We ran r²SCAN+rVV10 on GeAs4Se (P3m1) and found that its volume is 22.6 Å³/atom.

When LiSrAlF6 (lithium strontium hexafluoroaluminate) (F-43m) is calculated with PBE, the volume is 12.6 Å³/atom.

When Rb3SBr (R3c) is calculated with r2SCAN, the net moment is 0.00 μB/atom.

We ran r2SCAN on PrMgNi4H4 (Pmn2_1) and found that its energy of formation is -0.28 eV/atom.